First-principles data

Al4Co4Ni4Cu3Ag (Immm) by MACE-MPA-0 (machine-learned potential) => polycrystalline transverse sound velocity 2.943 km/s, θ$_{D}$ from the mean sound velocity 428.5 K
(010)-oriented marcasite-type OsTe$_{2}$ surface, film thickness 12.8 Å by LDA => valence band maximum below the vacuum level 4.82 eV
RhNiSi$_{2}$ (P4mm, #99), Co replacing Ni, site fraction 1/8 by PBEsol+DMFT => largest screened d-shell local moment in the paramagnetic phase 0.176 μB, largest instantaneous d-electron local moment 1.340 μB
NiCuSn$_{2}$ (Pmma, #51), neutral Cu vacancy defect, 32-atom simulation cell, with respect to the elemental phases by rev-vdW-DF2 (remark: doubtful: it includes the strain energy of another functional's geometry) => energy of formation 0.66 eV
TaNb5As2P4 (P1), Zr substituting for Ta, 1 in 4 by HSE06 => ΔE$_{sub}$ -0.54 eV
(110)-oriented SrAsH surface (P2$_{1}$/m, #11), film thickness 9.5 Å by r2SCAN+D3(BJ)+SOC => valence band maximum below the vacuum level 3.71 eV
(110)-oriented ordered Mg$_{0.5}$Zn$_{0.5}$La surface (P4/mmm, #123), film thickness 10.7 Å by GGA-PBEsol => E$_{vac}$ − E$_{F}$ 2.96 eV
(11$\bar{2}$0)-oriented RuRh$_{3}$Co$_{2}$ surface (P3m1, #156), film thickness 6.6 Å by GGA-PBEsol => magnetization M 0.65 Bohr magnetons per atom